Calculated properties

Ca₃Ga₂P₄ (space group #15)
functional: HSE
density ρ: 3.167 g/cm3
nearest-neighbor distance averaged over all atoms: 2.531 Å
lattice parameter along the a axis: 12.64 Å
b-axis length: 9.864 Å
lattice parameter c: 6.453 Å
β angle of the conventional unit cell: 90.97 degrees
measured: density 3.174 g/cm³ (monoclinic, single crystal, 200 K, X-ray density)

CsRbSr₂Sb₂ (space group #99)
functional: HSE
density ρ: 3.725 g/cm3
nearest-neighbor distance averaged over all atoms: 3.475 Å
mean nearest-neighbour (NN) separation for rubidium: 3.751 Å
mean nearest-neighbour (NN) separation for cesium: 3.791 Å

Ru₂Ni₃Pt₅Pd₂ (space group #44)
functional: GGA-PBEsol
density ρ: 15.96 g/cm3
nearest-neighbor distance averaged over all atoms: 2.637 Å
lattice parameter along the a axis: 3.751 Å
b-axis length: 3.792 Å
lattice parameter c: 22.91 Å
average distance from Pt to its 12 nearest neighbors: 2.682 Å

Co₂NiPt₇Pd₂ (space group #107)
functional: r²SCAN
density ρ: 17.03 g/cm3
nearest-neighbor distance averaged over all atoms: 2.669 Å
lattice parameter along the a axis: 3.846 Å
lattice parameter c: 23.13 Å
average distance from Pt to its 12 nearest neighbors: 2.735 Å
average distance from Ni to its 12 nearest neighbors: 2.724 Å